First-principles data

CoNiCu2 (space group Imm2) / revTPSS / electronic DOS in a window of about ±0.2 eV centered on the Fermi energy: 0.623 states/eV per atom / avg. Fermi velocity v_F: 3.782 10⁵ m/s / spin polarization near the Fermi level: -46.69 % / maximum spin magnetic moment on a single atom: 1.715 μB
CdPbS2 (space group #8) / revPBE / electronic DOS in a window of about ±0.2 eV centered on the Fermi energy: 0.046 states/eV per atom